DFT results

At the WC level, the (11-20) surface of CaAg2S2 (P-3m1) (10.3 Å film) shows an electron affinity χ of 3.91 eV.
At the HSE03 level, an As1 La2 Te1(110) slab (P4/mmm, no. 123) (9.4 Å thin film) (remark: doubtful: it includes the strain energy of another functional's geometry) shows a surface energy per unit area of 0.45 J/m^2.